Calculated properties

- zinc-blende SiGe, tin-hydrogen pair (Sn_{Ge}–H_{i}), an ordered alloy, charge 0, spin 1/2, about C3v symmetry, nucleus: H with 1 Si at 1.56 Å, part of the defect, 4.41 Å from the atom with the most spin: DD-PBE0 on HSE06 geometries (remark: this charge is never the stable one; sensitive to the k-mesh) N↑ − N↓ in the atom's Voronoi cell 0.041 electrons
- wurtzite GaN [P63mc], Ca on Ga's site next to a vacancy of N, charge +1, spin 1/2, about Cs symmetry, nucleus: Ga with 3 N at 1.88 to 1.90 Å, with the most spin, mean of 2 alike: PBEsol on HSE06 geometries (remark: the isotropic part lacks core polarization) gallium-69 contact hyperfine constant 136 MHz, Ga-69 dipolar hyperfine constant A_dip (A∥ = A_iso + 2A_dip) 32.7 MHz
- In2O3 (Ia-3) with I on 2.08% of the O sites (9.5×10²⁰ cm⁻³), periodic array of neutral dopants, at the undoped r2SCAN lattice, no spin-orbit coupling: LAK on r²SCAN geometries (remark: the same calculation in HSE06 missed its lab check) calculated bandgap shift upon doping, measured between the host-like band edges 0.082 eV
- diamond (C), aluminum-tin pair (Al_{C}–Sn_{C}), charge 0, spin 1/2, about Cs symmetry, nucleus: Al with 9 C at 1.76 to 2.25 Å and 1 Sn at 2.32 Å, part of the defect, 1.76 Å from the atom with the most spin: r²SCAN on HSE06 geometries ²⁷Al quadrupolar coupling constant -12.9 MHz, N↑ − N↓ in the atom's Voronoi cell 0.018 electrons
- AlN, nickel substituting for aluminum (Ni_{Al}), charge -1, spin 1, about Cs symmetry, nucleus: Al with 4 N at 1.86 to 1.90 Å, 3.04 Å from the atom with the most spin: HSE06 (remark: the isotropic part lacks core polarization) smallest-magnitude principal component of A(²⁷Al) 2.16 MHz, principal ²⁷Al hyperfine coupling of second-largest magnitude 2.46 MHz, largest-magnitude principal value of the ²⁷Al hyperfine tensor 4.36 MHz
- the product complex of the gas-phase abstraction MoO2(acac)2 + OH → MoO2(CH3C(O)CHC(CH2)O)(acac) + H2O, doublet; acac: acetylacetonate: ωB97M-V//ωB97X-D3(BJ) (remark: not checked against measurements) relative enthalpy at 298 K (vs. separated reactants) -132.8 kJ/mol
- amorphous Si-O-C network in which 9% of the atoms are C and none are H (model stoichiometry Si42C10O64), reaction Si-C + HBr → Si-Br + H-C of one molecule with one Si-C bond, at one 1.97 Å Si–C bond selected for a low transition-state energy, attacked Si coordinated by 2 O and 2 C, leaving C by 4 Si at 84°, 104° and 129° to that bond: transition-state theory on r²SCAN+rVV10 (remark: not checked against measurements; the glass is a bond-switching model; no tunnelling or back reaction) log₁₀ A (pre-exponential factor A in s⁻¹, with zero-point correction, 900 °C) 12.2
- p(2×2) asymmetric-dimer reconstruction of clean Ge(100), O atom (bonded to C) of intact adsorbed CO, areal coverage of 0.78 per square nanometer: r²SCAN ΔSCF on r²SCAN+rVV10 geometries (remark: not checked against measurements) initial-state component of the O 1s binding energy shift with respect to O bound to C in gaseous CO 0.74 eV
- amorphous In-Ga-Zn oxide (In:Ga:Zn = 1:3:6), O atom (of those within 4 Å) whose 1s level changes most at an O vacancy (charge 0): r²SCAN ΔSCF (remark: not checked against measurements; a learned potential made the glass; some sites may ionize in a larger cell; some sites include a lasting rearrangement of the glass) average O 1s binding energy shift of 33 sites with respect to the O average in the defect-free film -0.02 eV, E_b(O 1s, lowest of 33 sites) − E_b(O 1s, defect-free film mean) -0.74 eV, O 1s binding energy minus its mean over O atoms in the defect-free film, highest of 33 sites 1.26 eV, 1σ spread of the O 1s core-level binding-energy shift over 33 sites 0.40 eV, site-averaged oxygen 1s core-electron binding energy shift (ΔCEBE) for the 3 sites bonded to 1 gallium and 2 zinc atoms, relative to the oxygen mean in the defect-free film -0.01 eV
- alpha-Al2O3 [R-3c], interstitial Ni, net spin 1 μB at charge +3 and 2 μB at charge +2: DD-r²SCAN (remark: such values missed their lab check) structural relaxation energy of the q = +3 state from the atomic positions of the q = +2 state 1.44 eV, dimensionless Huang–Rhys coupling constant S for the defect relaxing in charge state +3 from its charge +2 geometry 19, ħΩ (charge +3, +3/+2 configuration coordinate) 68 meV, structural relaxation energy of the q = +2 state from the atomic positions of the q = +3 state 1.64 eV, dimensionless Huang–Rhys coupling constant S for the defect relaxing in charge state +2 from its charge +3 geometry 22, ħΩ (charge +2, +3/+2 configuration coordinate) 69 meV
- MgZnO2 (Pmc2₁) with 6.25% Al substitution for Zn (1.3×10²¹ cm⁻³), ordered alloy, neutral dopants in a periodic supercell, undoped r2SCAN lattice parameters, without SOC: LAK on r²SCAN geometries (remark: not checked against measurements) host-core-aligned shift of the valence band maximum (VBM) with doping -0.034 eV, unfolded weight at the valence band edge E_v 88 %, proportion of the VBM wavefunction residing on Al 0.0 %, conduction-band shift ΔE_c relative to the undoped crystal, aligned at the host cores -0.043 eV, band-unfolding weight of the CBM state 100 %, CBM weight on Al 1.2 %
- MgCp2 adsorbed on bare Cu2O(111), coverage 0.81 × 10¹⁴ cm⁻², molecular state: r²SCAN+rVV10 (remark: partly dissociated, with a bond stretched by over 18%; a bond of the surface opens) shortest bond length between an C atom of the adsorbate and an Cu atom of the surface 1.99 Å, shortest bond length between an Mg atom of the adsorbate and an O atom of the surface 1.95 Å, largest Δd(Mg-C) on adsorption 1.133 Å, maximum adsorption-induced C–C bond length change -0.038 Å, largest Δd(C-H) on adsorption 0.013 Å
- bilayer of GaSe-type Ga2SSe (Se-Ga-Ga-S from the bottom) on ZrS2 in AbC CbbC stacking, registry given bottom first, anions in caps, strained to a shared lattice constant a: rev-vdW-DF2 (remark: not checked against measurements; sensitive to the choice of valence shells) energy relative to AbC AccA stacking 67.69 meV per unit cell, perpendicular distance between facing atomic planes of neighbouring layers 3.603 Å
- gaseous AlH(OH), name: hydrido(hydroxo)aluminium: binary-encounter-Bethe (BEB) theory on G0W0 levels//ωB97X-D3(BJ) (remark: not checked against measurements) electron energy at which the ionization cross section peaks 66 eV
- extra Ni atom in amorphous fluorosilicate glass (SiOF) with 7% F, 0 charge state, average over supercells: r²SCAN (remark: not checked against measurements; the glass is a bond-switching model) migration energy barrier to a distance of 10 Å, referenced to the lowest site 1.17 eV
- a-InGaZnO (In:Ga:Zn = 1:1:4), Zn atom (neighbours O at 1.94 and 1.95 Å; H at 1.75 Å; nearest metal Zn at 2.67 Å; 1.56 Å from the defect) at an O vacancy holding one H (charge -1; as H on metal; the missing O was bonded to 1 In and 2 Zn; nearest metals Zn at 1.6 Å, Zn at 1.8 Å, In at 1.8 Å, In at 2.8 Å and Zn at 2.8 Å): LAK on r²SCAN geometries (remark: such values missed their lab check; a learned potential made the glass; metals trap two of the electrons, and in HSE06 such forms are almost never as stable as charge +1) ⁶⁷Zn quadrupole coupling constant (C_Q) 24.7 MHz, η (EFG) 0.42